monolayer of MoS2, one impact of a neutral 25 eV F atom, incident along the normal, on a line that passes 1.44 Å from S at the top and 1.89 Å from S at the top, slab at 0 K, depths below the host's highest atom, negative above it; r2SCAN molecular dynamics (remark: one trajectory, not a mean); kinetic energy of the slab (at 0.6 fs) 0.00 eV; kinetic energy of the slab (at 4.5 fs) 0.00 eV; kinetic energy of the slab (at 8.4 fs) 0.00 eV; kinetic energy of the slab (at 12.3 fs) 0.01 eV; kinetic energy of the slab (at 16.3 fs) 0.09 eV; kinetic energy of the slab (at 20.8 fs) 1.00 eV